First-principles data

crystal  symmetry  method  volume per atom [Å^3/atom]
monoclinic GdYO2(OH)2  Pm  r²SCAN  11.3